Formula	System	Functional	Remark	Result
a-SiO₂ slab with 4.1 surface OH per nm²	reaction O-H* + HfI4 → O-HfI3* + HI at a full inhibitor layer of butylphosphonic acid (bound by BuPO3H2 + OH* → PC4H10O3* + H2O; 3.4 per nm²), A = 1.45 nm² per cell	optB88-vdW//r2SCAN+rVV10	not checked against measurements; an unconfirmed saddle; one patch of a glass that a learned potential made; the slab has a lower form	transition-state energy relative to the separated reactants 1.01 eV; surface reaction barrier starting from the adsorbed state 2.70 eV; ΔE‡ shift of the TS level by the inhibitor (inhibited − uninhibited, best site on each) 1.88 eV
amorphous Si3N4 with 4.3 NH2 and 4.3 NH per nm²	reaction [C2H3O2]* + MoO2(acac)2 → acac* + [C2H3O2]MoO2(acac) (MoO2(acac)2 = bis(acetylacetonato)dioxomolybdenum) at a full inhibitor layer of acetic acid (bound by AcOH + NH2* → C2H3O2* + NH3; 4.3 per nm²), less one molecule per cell,, 1.16 nm² cell	r2SCAN+rVV10	not checked against measurements; a higher saddle may lie on the way; a structure isn't fully relaxed; from a constrained structure, not a true saddle; its edge-sharing tetrahedra may be unusually reactive; one patch of a glass that a learned potential made; the slab has a lower form	transition-state energy relative to the separated reactants 2.34 eV
Ru(0001) (clean surface)	reaction Hf(NEtMe)4 → Hf(NEtMe)3* + NEtMe* (Hf(NEtMe)4 = tetrakis(ethylmethylamido)hafnium) at a full inhibitor layer of butanethiol (bound by BuSH → C4H9S* + ½ H2; 5.7 per nm²), A = 1.57 nm² per cell	optB88-vdW//r2SCAN+rVV10	not checked against measurements; a surface atom is drawn up, over an unknown barrier; the top may be a constrained point on the way into the layer	transition-state energy relative to the separated reactants 6.66 eV; ΔE‡ shift of the TS level by the inhibitor (inhibited − uninhibited, best site on each) 8.97 eV
W(110) (clean surface)	reaction HfCl4 → HfCl3* + Cl* at a full inhibitor layer of diethyl sulfide (bound by Et2S → C2H5S* + C2H5*; 2.7 per nm²), less one molecule per cell,, A = 1.48 nm² per cell	r2SCAN+rVV10	not checked against measurements	transition-state energy relative to the separated reactants -1.98 eV; surface reaction barrier starting from the adsorbed state 0.41 eV; ΔE‡ shift of the TS level by the inhibitor (inhibited − uninhibited, best site on each) 1.04 eV; energy change of reaction from isolated reactants to adsorbed products -2.08 eV
a-Al₂O₃ slab with 7.2 surface OH per nm²	reaction [C6H5O]* + MoCl5 → Cl* + [C6H5O]MoCl4 at a full inhibitor layer of phenol (bound by phenol + OH* → C6H5O* + H2O; 3.6 per nm²), A = 1.11 nm² per cell	rev-vdW-DF2//r2SCAN+rVV10	not checked against measurements; from a constrained structure, not a true saddle; one patch of a glass that a learned potential made; the constraint may raise the top; the products lie above the transition state; the slab has a lower form	transition-state energy relative to the separated reactants 0.32 eV